DFT results

Compound	Symmetry	Case	Method	Result	measured
ZrSnSSe$_3$	P3m1, no. 156	(0001) biaxial strain, ε$_∥$ = -1%	PBE+D3(BJ)	unit-cell parameter a 3.722 Å; unit cell dimension c 12.05 Å	-
CuAlGe2P4	I-4	Si substituting for Al, 1 in 4	DFT-PBE	unit-cell parameter a 5.473 Å; unit cell dimension c 10.70 Å; average distance from the dopant site to its 4 nearest neighbors 2.292 Å; atomic volume change ΔΩ/Ω$_0$ -0.270 %	-
PAsO$_4$	Pnma, no. 62	substitutional vanadium impurity at the P site, site fraction 1/8	r2SCAN+D3(BJ)	unit-cell parameter a 8.360 Å; cell parameter along the b axis 5.096 Å; unit cell dimension c 7.165 Å; average distance from the dopant site to its 4 nearest neighbors 1.708 Å; atomic volume change ΔΩ/Ω$_0$ 1.714 %	-
Hg4ZnSe5	R3m	-	DFT-PBEsol	unit-cell parameter a 4.269 Å; unit cell dimension c 52.55 Å	-
Cu$_3$Si	-	film with its surfaces parallel to the (100) planes, with a thickness of about 7 Å	DFT-PBEsol	unit-cell parameter a 3.588 Å; cell parameter along the b axis 7.132 Å; mean nearest-neighbour distance 2.424 Å; distance between the outermost atomic planes 5.299 Å	-
BiSbTe$_3$	R3m, no. 160	-	PBE+D3(BJ)	unit-cell parameter a 4.328 Å; unit cell dimension c 30.08 Å; density 7.284 g/cm^3; mean nearest-neighbour distance 3.063 Å; average spacing between neighboring layers 10.03 Å	-
PbF$_2$	Fm-3m, no. 225	substitutional Ag impurity at the Pb site, site fraction 1/8	DFT-PBE	unit-cell parameter a 5.932 Å; average distance from the dopant site to its 8 nearest neighbors 2.593 Å; atomic volume change ΔΩ/Ω$_0$ -2.985 %	-
ordered Sc$_{0.5}$Al$_{0.5}$N	P3m1, no. 156	-	DFT-PBEsol	unit-cell parameter a 3.328 Å; unit cell dimension c 5.099 Å	-
Fe	I4/mmm, no. 139	-	DFT-PBE	unit-cell parameter a 2.421 Å; unit cell dimension c 3.681 Å	-
Sn2Pb3Ge5	R3m	-	DFT-PBEsol	unit-cell parameter a 4.414 Å; unit cell dimension c 54.08 Å	-
ordered GaSe$_{0.5}$S$_{0.5}$	P-6m2, no. 187	-	PBE+D3(BJ)	unit-cell parameter a 3.695 Å; unit cell dimension c 15.65 Å	-
MgGeN$_2$	R-3m, no. 166	-	DFT-PBEsol	unit-cell parameter a 2.964 Å; unit cell dimension c 14.92 Å; density 5.482 g/cm^3; mean nearest-neighbour distance 2.079 Å; minimum atomic pair distance r$_{min}$ 2.040 Å	MgGeN2 (Pna21): density = 4.41 g/cm³ (X-ray density, X-ray powder diffraction)